crystal, system, theory, remark, result
polar Pca2₁ phase of Hf0.5Zr0.5O2 with 6.25 cat.% Ti, "(001) thin film under 0% biaxial strain, one quasirandom Hf15Zr15Ti2O64 supercell", HSE06 on r²SCAN+rVV10 geometries, not checked against measurements, calculated E_gap (counting any defect levels) 4.67 eV
AlN in the B4 (wurtzite) structure, (0001) thin film under 0% biaxial strain, r²SCAN+rVV10, the same calculation in HSE06 missed its lab check, calculated E_gap 4.89 eV
Sc-doped monoclinic ZrO2 (P21/c) with Sc on 12.5% of cation sites and charge-compensating vacancies on 3.12% of O sites, "0 GPa, Zr28Sc4O62 quasirandom supercell, single configuration", HSE06, not checked against measurements, calculated E_gap (counting any defect levels) 5.01 eV
AbA-BcB-CbC-AcA-stacked 4-layer WSe2, "atomic planes listed from the bottom, A/B/C for anions and a/b/c for cations", optB86b-vdW, not checked against measurements, calculated E_gap 1.11 eV
antipolar orthorhombic Pbca Hf0.5Zr0.5O2 with a magnesium cation fraction of 3.12% and a compensating oxygen-vacancy concentration of 1.56% of O sites, "+3% biaxial strain relative to the polar phase's (111) plane, lowest-energy orientation for this phase, one Zr16Hf15MgO63 SQS cell", HSE06 on r²SCAN+rVV10 geometries, not checked against measurements, calculated E_gap (counting any defect levels) 5.34 eV
monoclinic (P21/c) HfO2 with Ni on 6.25% of the cation sites and compensating vacancies on 3.12% of the O sites, "stress-free, one quasi-random Hf30Ni2O62 cell", HSE06, not checked against measurements, calculated E_gap (counting any defect levels) 4.47 eV
tetragonal (P42/nmc) ZrO2:Lu with Lu at a cation-site fraction of 6.25% and compensating V_O at an O-site fraction of 1.56%, "0% biaxial strain relative to the polar phase's (001) plane, lowest-energy orientation for this phase, one Zr30Lu2O63 SQS cell", HSE06 on r²SCAN+rVV10 geometries, not checked against measurements, calculated E_gap (counting any defect levels) 5.53 eV
rutile TiO2, "(101) film at +0.5% biaxial strain, space group P1", r²SCAN+rVV10, not checked against measurements; its symmetry isn't settled, calculated E_gap 2.21 eV
Y-substituted wurtzite Al0.75Sc0.25N (16.7% cation-site substitution), "zero stress, single Al28Sc12Y8N48 SQS, lowest-energy unconstrained switching path found, 48 f.u. reversed", HSE06 on r²SCAN+rVV10 geometries, -, calculated E_gap (at the transition state) 3.81 eV
polar orthorhombic (Pca21) Hf0.5Zr0.5O2 with Ca on 6.25% of the cation sites and Nb on 12.5% of the cation sites, "stress-free, one quasi-random Hf13Zr13Nb4Ca2O64 cell", LDA, not checked against measurements, calculated E_gap (counting any defect levels) 2.94 eV
MoS2 monolayer on a polar α-In2Se3 monolayer, "√7×√7 on 2×2 cells, rotated by 19°, the polar layer strained to fit, the polar layer's dipole towards MoS2, which lies on its fourfold side", optB86b-vdW, not checked against measurements, calculated E_gap 0.80 eV
tetragonal (P42/nmc) Hf0.5Zr0.5O2:Ga with Ga at a cation-site fraction of 12.5% and compensating V_O at an O-site fraction of 3.12%, "0% biaxial strain relative to the polar phase's (001) plane, lowest-energy orientation for this phase, one Hf14Zr14Ga4O62 SQS cell", PBEsol, "not checked against measurements; the tetragonal cell is distorted, and is tetragonal only on average", calculated E_gap (counting any defect levels) 3.72 eV